DFT results

Q: What does binary-encounter-Bethe (BEB) theory on Hartree-Fock orbitals with an ωB97M-V threshold give for gaseous HfCpH2 (name: (cyclopentadienyl)dihydridohafnium) (remark: not checked against measurements; Hartree-Fock's electronic state may differ from DFT's)?
A: The peak value of the total electron ionisation cross-section Q_ion is 16.3 Å² and the electron kinetic energy at the ionisation cross-section peak (E_peak) is 68 eV.

Task: estimate the binary-encounter-Bethe (BEB) theory on Hartree-Fock orbitals with an ωB97M-V threshold result for gaseous NiClBr (name: bromochloronickel) (remark: not checked against measurements; Hartree-Fock's electronic state may differ from DFT's).
Answer: peak value of the total electron ionisation cross-section Q_ion 9.78 Å² and electron kinetic energy at the ionisation cross-section peak (E_peak) 69 eV